Formula  Symmetry  System  Theory  Density of states within about 0.4 eV of the Fermi level [states/eV per atom]
ThPd2Si2  #139  Ni incorporated on the Pd sublattice (Ni_Pd), 1 in 10  GGA-PBEsol  0.502